Calculated properties

the (010) PtCs4O4 surface (space group C2/m) (6.6 Å thick film) was studied in SG4, where its EA equals 1.3 eV.
Within MS0, the (11-20) surface of Ca2AgAuAs2 (space group P-6m2) (8.8 Å film) is found to have an EA of 3.5 eV.